First-principles data

Formula	Method	Remark	Result
Ba2CaWO6 (112) deposited on CuInSe2 (110)	r2SCAN+rVV10	-	ideal work of separation (W_sep) 0.79 J m-2; shortest distance across the interface 1.93 Å; interfacial dipole energy -1.17 eV
Pd13Te3 (100) deposited on SrS (100)	r2SCAN+rVV10	this method failed a lab check: work of separation	ideal work of separation (W_sep) 1.16 J m-2